Simulation summary

[r2SCAN+rVV10] Si dangling bond back-bonded to two Si and one O near the interface of the HfO2/SiO2/Si(001) stack, 0.6 Å into the Si from interface 1, the upper (001) face of Si against SiO2, total charge 0, reaction: Si• + HF → Si-F + H (remark: one path at one site in one model; the released atom ends up bonded, not free; not checked against measurements): barrier for the forward reaction = 1.71 eV, reverse energy barrier = 1.69 eV, reaction energy = 0.02 eV
[RPBE] a C dangling bond (backed by three Si, a C adatom over a second-layer C) near the interface of SiO2 on the polar faces of 4H-SiC, 0.5 Å into the amorphous SiO2 from interface 1, the Si face, (0001), of 4H-SiC against SiO2, total charge 0, reaction: C• + H2 → C-H + H (remark: one path at one site in one model; the released atom ends up bonded, not free; the same calculation in HSE06 missed its lab check): barrier for the forward reaction = 0.52 eV, reverse energy barrier = 2.37 eV, reaction energy = -1.85 eV